1. OsSnSe [Pmn2$_1$]: GW (G0W0 from PBE) theoretical VBM–CBM gap 0.85 eV
2. willemite-II Si3N4 [I-43d]: PBEsol theoretical VBM–CBM gap 3.91 eV; vs measured: Si3N4 (amorphous): band gap = 5.0 eV (approximate value)